DFT results

Calculations on Cu3Ag7 (C2/m) (at 4 GPa) with DFT (r2SCAN) yield an a-axis lattice constant of 9.475 angstrom, a b-axis length of 2.855 angstrom, a lattice constant c of 11.24 angstrom, a crystallographic density Dx of 10.42 g/cm3, an average nearest-neighbor distance of 2.654 angstrom and a minimum first-shell distance around Ag of 2.589 angstrom. With r2SCAN+D3(BJ), we obtain for C8H6N2O2Te4 (P-1) (+3% biaxial strain in the (010) plane) an a-axis lattice constant of 4.370 angstrom, a b-axis length of 6.706 angstrom, a lattice constant c of 11.89 angstrom, a crystallographic density Dx of 3.346 g/cm3, an average nearest-neighbor distance of 1.362 angstrom and a minimum first-shell distance around Te of 2.035 angstrom.